Computed values

According to MS2, TiCr2NbO8 in C222 (at 6 GPa) has a magnetic moment of 0.42 μB per atom.